Simulation summary

According to GGA-PBEsol, IrCo2Nb (space group Fm-3m) has a formation energy of 0.0 eV/atom.
At the LDA level, Pt2ZrSe6 (space group C2/m) (remark: doubtful: it includes the strain energy of another functional's geometry) shows a formation energy of -0.7 eV/atom.
At the r²SCAN level, Sn3Ag3Y3SrBa2 (space group Imm2) shows a formation energy of -0.5 eV/atom.
At the LDA level, Sc8Te3Se (space group Amm2) (remark: doubtful: it includes the strain energy of another functional's geometry) shows a formation energy of -0.9 eV/atom.
According to MACE-MPA-0 (machine-learned potential), Al5P2Sb3 (space group Imm2) has a formation energy of -0.3 eV/atom.
At the GGA-PBEsol level, BiPtLaO (space group P4/nmm) shows a formation energy of -1.7 eV/atom.
According to HSE, ZnCu2Ba2O2S2 (space group I4/mmm) has a formation energy of -1.6 eV/atom.
According to GGA-PBEsol, VPO5 (space group P4/nmm) (relaxed from P4/nmm) has a formation energy of -2.3 eV/atom. Experimentally, VPO5 (phase not stated) has a formation enthalpy of -1658.5 kJ/mol (298 K).
According to vdW-DF-C09, AlRu6Ti (space group Pmm2) has a formation energy of -0.2 eV/atom.
At the r²SCAN level, PtBa2LiO6 (space group P4/mmm) shows a formation energy of -1.6 eV/atom.
At the OFR2 level, WNb2TaC4 (space group R-3m) (R-3m ordering, 20% unlike pairs) (remark: doubtful: it includes the strain energy of another functional's geometry) shows a formation energy of -0.5 eV/atom.
According to PET-OMat-S (machine-learned potential), PbCoRh2 (space group I4/mmm) has a formation energy of 0.2 eV/atom.